formula; symmetry; theory; computed band gap Eg [eV]
ScBN2; R-3m; r²SCAN; 2.40
Ta2NbO6; Immm; r2SCAN+D4; 1.34
TiCuAs; P-62m; r²SCAN; 0.00
Mg3CrN4; Pmn21; HSE06; 2.91
HgBeCrF4; P4/n; r2SCAN+rVV10; 2.16
SrGa2P2; R-3m; HSE06; 0.56
SrTcSi; P4/nmm; PBE; 0.00
MnReO4; C2/m; r2SCAN+U; 0.64
AgCuSiS3; Cc; r2SCANh; 2.54
Sr3Cu2Cr2O5S2; I4/mmm; r²SCAN; 1.45
HgPd2F6; P21/m; r²SCAN; 1.56
Ag2Cd(CN)4; C2/m; r²SCAN; 2.89